Simulation summary

DFT-HSE06 predicts that an interstitial O₂ molecule in a-GaZnO with Ga:Zn = 1:5 (at a site beside a void where it rests at charge 0 as a triplet O2 molecule, with O bonded to Zn at 2.29 Å, and O bonded to Zn at 2.44 Å, Fermi level at the conduction band minimum, against O2 gas) (remark: a learned potential made the glass; not checked against measurements, and a related check on crystals missed; without dispersion; one site in one model; includes a lasting rearrangement of the glass) has a formation energy (charge -2) of -0.22 eV. rev-vdW-DF2 gives the reaction Ru(cyclo[C(C(CH3)2)CHCHC(CH3)CHCH])* → Ru* + cyclo[C(C(CH3)2)CHCHC(CH3)CHCH]* on Ru(10-11) a Ru-C distance in the transition state (breaking bond) of 2.89 Å, a magnitude of the transition state's imaginary frequency (rigid slab) of 66 cm-1, a net Bader charge on the adsorbate in the transition state of -0.53 e and a zero-point correction to the forward barrier of 0.00 eV. HSE06-D3//r2SCAN+rVV10 gives MoCl5 adsorbed on AlN(0001), with NH2 on three in four of the top Al atoms and NH3 on the rest (coverage 1.00 per nm², reacted: split into MoNH2Cl4 (with NH2 from the surface, unbound) and Cl (on Al), 1 Mo-Cl bond opened) (remark: not checked against measurements; the slab has an unscreened polarization field; other products may be lower) a reactive adsorption energy from the gas (negative if exothermic) of -1.74 eV. CCSD(T)//ωB97X-D3(BJ) predicts that the gas-phase dissociative ionization e⁻ + EtCOOH → CH3CH2CO2⁺ (rearranged) + H + 2 e⁻ (parent molecule: propionic acid) has a thermochemical threshold energy at 0 K of 11.62 eV. r2SCAN ΔSCF on r2SCAN+rVV10 geometries predicts that an O atom (in Cl2MoO2; bonded to Mo, and to 3 Al of the surface; one of 2 alike) of reacted MoO2Cl2 (split into ClMo (on Al), 2 × O (on Al) and Cl (on Al)) on bare (111)-oriented aluminum surface (adsorbed at an areal density of 0.91/nm²) (remark: not checked against measurements; other products may be lower) has a core-level O 1s binding-energy shift (relative to O bonded to Mo in gaseous MoO2Cl2, after adding the adsorbate-free surface's work function) of -3.15 eV, an initial-state part of the O 1s shift (relative to O bonded to Mo in gaseous MoO2Cl2, after adding the adsorbate-free surface's work function) of -1.02 eV and a final-state (screening) part of the O 1s shift (relative to O bonded to Mo in gaseous MoO2Cl2, after adding the adsorbate-free surface's work function) of -2.13 eV. r2SCAN+rVV10 gives RuO4 adsorbed on a full inhibitor layer of 1,2,4-triazole (bound by triazole → C2H2N3* + ½ H2; 5.6 per nm²), less one molecule per cell, on clean TiN(100) surface (1.78 nm² surface unit cell) (remark: not checked against measurements) a molecular adsorption energy (negative if bound) of -5.55 eV. HSE06 on r2SCAN geometries predicts that an O atom (bonded to 2 Ga and 1 Zn; 3.29 Å from the defect) at interstitial H (charge -1; as a hydroxyl; nearest metals Ga at 2.3 Å, Zn at 2.3 Å, Zn at 2.4 Å, Zn at 2.6 Å and Zn at 2.7 Å) in amorphous gallium zinc oxide with an atomic Ga:Zn ratio of 1:2 (remark: such values missed their lab check; a learned potential made the glass; metals trap two of the electrons, and in HSE06 such forms are almost never as stable as charge +1; includes a lasting rearrangement of the glass) has a quadrupole coupling C_Q of ¹⁷O of 5.24 MHz. DFT-HSE06 predicts that CsCl-type CaHg in Pm-3m (r2SCAN structure) has a product ρλ of resistivity and mean free path (constant mean free path) of 10.3 ×10⁻¹⁶ Ω m². DFT-HSE06 predicts that interstitial H near the interface of Hf₀.₅Zr₀.₅O₂/SiO₂ on Si(001) (0.3 Å into the amorphous SiO2 from interface 4, the lower (001) face of Si against SiO2, bonded to 1 O at charge +1, bonded to 1 Si at charge -1) (remark: one site in one model; one charge is only metastable; its depth differs with its charge; this method missed its lab check; includes rebonding) has a vertical level above valence band of Si (charge 0 to -1) of 0.75 eV, a relaxation energy after the vertical transition (charge 0 to -1) of 1.02 eV and a mass-weighted displacement ΔQ between the charge states (0/-1) of 11.9 amu^½ Å. rev-vdW-DF2 gives an adlayer of EtCp on Co(0001) (0.85 nm² cell) (remark: not checked against measurements) a mean formation energy per adsorbate (1.2 per nm², against CH4(g) and H2(g)) of 5.29 eV, a mean formation energy per adsorbate (2.4 per nm², against CH4(g) and H2(g)) of 5.48 eV, a mean formation energy per adsorbate (3.5 per nm², against CH4(g) and H2(g)) of 6.02 eV and a mean formation energy per adsorbate (4.7 per nm², against CH4(g) and H2(g)) of 6.58 eV. DFT-r2SCAN predicts that antipolar orthorhombic (Pbca) Hf0.5Zr0.5O2 with Mg on 3.12% of the cation sites and compensating vacancies on 1.56% of the O sites (clamped to the polar phase's (111) plane at +2% biaxial strain, in its own lowest orientation, one quasi-random Zr16Hf15MgO63 cell) (remark: not checked against measurements) has an energy relative to the polar Pca21 film of 2.9 meV per formula unit. r2SCAN-D4//ωB97X-D3(BJ) predicts that gaseous Hf(MeCp)Me(OMe)⁻ (singlet, anion of: methoxo(methyl)(methylcyclopentadienyl)hafnium) (remark: more diffuse functions might bind the anion more) has an electronic energy of the triplet relative to the singlet of 0.28 eV. DFT-r2SCAN gives a free-standing 1.42 nm thick (100) film of Mo in Im-3m (9 atomic layers, 300 K, current along [001], by projection on atomic spheres) a share of the ballistic conductance (layer 1 from the top) of 23.3 %, a share of the ballistic conductance (layer 2 from the top) of 5.9 %, a share of the ballistic conductance (layer 3 from the top) of 10.5 %, a share of the ballistic conductance (layer 4 from the top) of 6.1 % and a share of the ballistic conductance (layer 5 from the top) of 8.4 %. RPBE gives NiSi2 in Fm-3m a change in relaxed volume from rev-vdW-DF2's of 2.3 %. scalar-relativistic PBE0 gives an isolated pair of neutral Mn and Pd atoms (lowest electronic state found, relative to the separate atoms) (remark: not checked against measurements) an interaction energy (2 Å apart) of -1.076 eV. PBEsol on r2SCAN geometries gives Hf_Ir at the (111) intrinsic stacking fault in Ir (iridium) in Fm3̄m, cubic (remark: not checked against measurements) a segregation energy (on the site nearest the fault plane, negative if bound) of -0.356 eV. rev-vdW-DF2 gives an ordered monolayer of the carboxylic acid C12H24O2 (R-COOH → RCOO* + H*, R = undecyl, H* on a surface anion) on bare α-Al2O3(0001) (remark: this kind of calculation missed its lab check) a packing density with the lowest energy per molecule (out of 2.56, 3.41 and 5.11) of 3.41 molecules/nm². LDA on PBEsol geometries gives randomly distributed O interstitials in TiSi₂ (titanium disilicide) in Fddd, orthorhombic (6.2 defects per 100 lattice sites) (remark: the interstitials may not be on their most stable site) a density of states at the Fermi level of 0.33 states/(eV atom). r2SCAN+rVV10 predicts that one CO molecule on free-standing monolayer h-BN with a triangular nine-atom hole (six B and three N) whose 9 rim atoms each carry one H (in its physisorption well on the way out) has a O-C bond length in the molecule of 1.136 Å, a largest displacement of an atom of the sheet of 0.02 Å and a net spin moment of 0.00 μB. DFT-r2SCAN predicts that a suspended (110)-oriented film, 1.35 nm in thickness, of Rh (elemental rhodium) in Fm3̄m, cubic (10 ML thick) (remark: magnetic here, unlike the bulk, perhaps spuriously; functionals differ widely on its moments) has a density of states at the Fermi level of 1.25 states/(eV atom). CCSD(T)//ωB97X-D3(BJ) gives the gas-phase dissociative electron attachment e⁻ + HfEtCl2 → HfCl2 + C2H5⁻ (remark: not checked against measurements; spin-contaminated) a thermochemical threshold energy at 0 K of 3.05 eV. optB88-vdW//rev-vdW-DF2 gives decomposition of adsorbed CHCC to adsorbed CH and adsorbed C2 on the Cu(111) surface (remark: not checked against measurements) a reaction energy (each species adsorbed separately) of 1.08 eV. HSE06 on r2SCAN geometries gives an O atom (bonded to 2 In, 1 Ga and 1 Zn; 2.81 Å from the defect) at an O vacancy holding two H (charge 0; as two H on metals; the missing O was bonded to 1 In, 1 Ga and 2 Zn; nearest metals Ga at 1.9 Å, Zn at 2.1 Å, Zn at 2.1 Å, In at 2.4 Å and Zn at 3.3 Å) in amorphous In-Ga-Zn oxide (In:Ga:Zn = 2:1:3) (remark: such values missed their lab check; a learned potential made the glass) a quadrupole coupling C_Q of ¹⁷O of 3.20 MHz. r2SCAN ΔSCF gives a complex of a S dopant on an O site and a S dopant on an O site in alpha-quartz silicon(IV) oxide (charge +2, atom: Si with 3 O at 1.58 to 1.59 Å and 1 S at 2.32 Å, 2.3 Å from the defect) (remark: such values missed their lab check; the frozen core may make Si's shifts 10 to 20% too large) a core-level Si 2p binding-energy shift (relative to the perfect crystal) of 1.99 eV, an initial-state part of the Si 2p shift (relative to the perfect crystal) of 2.48 eV and a final-state (screening) part of the Si 2p shift (relative to the perfect crystal) of -0.49 eV. rev-vdW-DF2 predicts that the reaction CH3NC(CH3)N* → CH3CNCH3* + N* on Sc/Si-terminated ScSi(010) (axes c < a < b) (remark: this method missed its lab check; the program warned about an electronic state) has an activation barrier from the adsorbed reactant of 1.04 eV. HSE06 (relaxed in HSE06) predicts that interstitial hydrogen in amorphous InGaZnO₄ quenched at 3 K/ps (168-atom supercell, sample 5, E_F at the CBM, referenced to ½H₂) (remark: a learned potential made the glass; the activation energy is too high, to judge by measurements; the highest saddle's energy is only estimated) has a lowest formation energy plus long-range migration barrier (charge +1) of 0.36 eV. r2SCAN+rVV10 gives a Cl atom (in Cl3Hf; bonded to Hf) of the adsorbed product of the step HfCl4 → HfCl3* + Cl* on bare (110)-oriented surface of rutile-structured TiO₂ (adsorbed at an areal density of 0.87/nm²) (remark: the product may have lower forms) a bond length Cl-Hf of 2.32 Å and a height above the adsorbate-free surface's top heavy atom of 3.2 Å. DFT-PBEsol predicts that the C interstitial in c-diindium trioxide (in the energetically most favorable arrangement on its migration route) (remark: a rival form or path lies close; not checked against measurements) has a relaxation volume (charge +4, Fermi level at the valence band top) of 23.0 Å³ and a relaxation volume (charge +4, Fermi level at the conduction band bottom) of 44.2 Å³. DFT-r2SCAN predicts that a Ga atom (with a share of the trapped electrons; neighbours O at 1.87, 1.88 and 1.99 Å; nearest metal Ga at 2.65 Å; 2.61 Å from the defect) at an O vacancy holding one H (charge -1; as H on metal; the missing O was bonded to 1 In and 2 Ga; nearest metals Ga at 2.0 Å, In at 2.1 Å, Ga at 2.2 Å, Ga at 2.6 Å and Ga at 3.4 Å) in amorphous In-Ga-Zn oxide (In:Ga:Zn = 2:3:1) (remark: not checked against measurements; a learned potential made the glass; it may ionize in a larger cell; metals trap two of the electrons, and in HSE06 such forms are almost never as stable as charge +1; without the cell's charged background, about 0.2 eV higher per unit of positive charge; with the core hole its sign may differ) has an initial-state Ga 1s binding-energy shift (relative to its element's mean in the defect-free film) of -0.31 eV and an initial-state Ga 1s binding-energy shift (relative to the same atom without the defect) of -0.25 eV. PBEsol on r2SCAN geometries predicts that a single interstitial Ag atom in a-Hf₄₁Si₁₁N₄₈ (initial guess: largest voids, structure relaxed, mean across sites) (remark: the same calculation in r2SCAN missed its lab check; a learned potential made the glass; single hops understate the barrier to diffusion) has a barrier of the easiest single hop of 1.18 eV and a solution energy at the easiest hop's saddle (against bulk Ag) of 1.98 eV. HSE06+rVV10 on r2SCAN+rVV10 geometries gives single rhenium atom on free-standing graphene with a divacancy whose 4 rim carbons each carry one H (remark: the same calculation in r2SCAN+rVV10 missed its lab check; a second code binds it more weakly; the highest hop lies on one face, not in the crossing) an energy relative to the free atom (at the transition state for passing through) of -0.31 eV. HSE06 on r2SCAN geometries predicts that an O atom (bonded to 3 Ga at 1.81 to 1.91 Å) in amorphous form of Ga₂O₃ (undefected host, quenched structure no. 3) (remark: such values missed their lab check; a learned potential made the glass) has a quadrupole coupling C_Q of ¹⁷O of 6.18 MHz.